First-principles data

crystal & symmetry & case & functional & remark & result \\
\hline
SrLaScO4 & I4mm & - & GW (G0W0@r2SCAN) & - & calculated lowest direct bandgap 5.132 eV \\
NbBiCa$_{2}$O$_{6}$ & C2/m, No. 12 & - & DD-r2SCANH & - & calculated lowest direct bandgap 3.521 eV \\
C$_{6}$H$_{12}$N$_{2}$O$_{4}$ & P$\bar{1}$, No. 2 & - & HSE06+D3 & - & calculated lowest direct bandgap 4.933 eV; median photon energy of the optical transitions 13.89 eV \\
CoRh3Bi4S4 & R3 & - & LC-ωPBE & - & calculated lowest direct bandgap 5.366 eV \\
Ge$_{8}$Cd$_{2}$SeS$_{5}$Te$_{4}$ & Cm, No. 8 & - & HSE & - & calculated lowest direct bandgap 1.273 eV \\
antiperovskite Ca3SnO & Pm-3m & at 1 GPa & HSE & - & calculated lowest direct bandgap 0.424 eV \\
Ga$_{4}$S$_{4}$TeSe & Cm, No. 8 & - & HSE06+D3 & - & calculated lowest direct bandgap 1.145 eV \\
GeH$_{3}$Cl (germyl chloride) & Cmc2$_{1}$, No. 36 & - & TASK & - & calculated lowest direct bandgap 6.908 eV \\
Si8H19AlCl2N2 & P21 & - & HSE06+D3 & - & calculated lowest direct bandgap 4.431 eV \\
Al2B2P3N & P3m1 & - & HSE & doubtful & calculated lowest direct bandgap 0.308 eV \\
InNaTe & Cmcm, No. 63 & - & CAM-B3LYP & doubtful & calculated lowest direct bandgap 2.873 eV \\
TiPt2S6 & R-3 & - & B3PW91 & - & calculated lowest direct bandgap 2.279 eV \\